Within r2SCAN + a Boltzmann size-effect model, AlCTi<sub>2</sub> MAX phase (space group P6<sub>3</sub>/mmc) ((11-20) single crystal, transport along [1-100], fully diffuse surface scattering (p = 0)) (remark: not checked against measurements; its bulk resistivity comes from a calculation that missed its lab check) is found to have an electrical resistivity at T = 295 K for a square cross-section interconnect line with 5 nm width of 20.8 μΩ-cm, an electrical resistivity at T = 295 K for a square cross-section interconnect line with 10 nm width of 15.1 μΩ-cm and an electrical resistivity at T = 295 K for a square cross-section interconnect line with 20 nm width of 11.8 μΩ-cm. C49 zirconium disilicide (single-crystalline, specularity parameter p = 0, average over crystal orientations) was studied in r2SCAN + SOC + a Boltzmann size-effect model (remark: not checked against measurements; its bulk resistivity comes from a calculation that missed its lab check), where its electrical resistivity at T = 295 K for a square cross-section interconnect line with 5 nm width equals 76.7 μΩ-cm, its electrical resistivity at T = 295 K for a square cross-section interconnect line with 10 nm width equals 48.4 μΩ-cm, its electrical resistivity at T = 295 K for a square cross-section interconnect line with 20 nm width equals 33.9 μΩ-cm and its electrical resistivity at T = 295 K for a square cross-section interconnect line with 50 nm width equals 25.3 μΩ-cm.